Computed values

Task: estimate the r2SCAN result for neutral antisite Nb on the Cr sublattice in Nb3Cr in Fm-3m (supercell of 32 atoms).
Answer: electronic density of states near the Fermi level (within about 0.4 eV) 1.210 states/eV per atom

Task: estimate the r2SCAN result for pentatantalum trisilicide in Fmmm.
Answer: electronic density of states near the Fermi level (within about 0.4 eV) 0.343 states/eV per atom

Task: estimate the PBEsol result for a Si dopant on an Al site (next to 1 Ir, 1 Ni and 6 Rh) in IrRh2Ni2Al5 in R3m (5% Si-doped).
Answer: electronic density of states near the Fermi level (within about 0.4 eV) 0.399 states/eV per atom

Task: estimate the MVS result for NbPtCu2Ni2 in Imm2.
Answer: electronic density of states near the Fermi level (within about 0.4 eV) 0.576 states/eV per atom

Q: What does LDA give for MnAl2Ga in P42/mnm?
A: The electronic density of states near the Fermi level (within about 0.4 eV) is 0.543 states/eV per atom, the spin polarization P close to the Fermi level is 11.85 % and the largest atomic spin magnetic moment is 0.567 μ_B.

Q: What does PBEsol give for a neutral Ag vacancy in MgY3Ag4 in P4/mmm (32-atom cell)?
A: The electronic density of states near the Fermi level (within about 0.4 eV) is 0.776 states/eV per atom.

Q: What does r2SCAN give for Ba substituting for Sr in SrAgSi in P63/mmc (1 in 8)?
A: The electronic density of states near the Fermi level (within about 0.4 eV) is 0.669 states/eV per atom.

Task: estimate the PBEsol result for a neutral N interstitial in Mg2YPd5 in I4/mmm (32-atom cell).
Answer: electronic density of states near the Fermi level (within about 0.4 eV) 0.307 states/eV per atom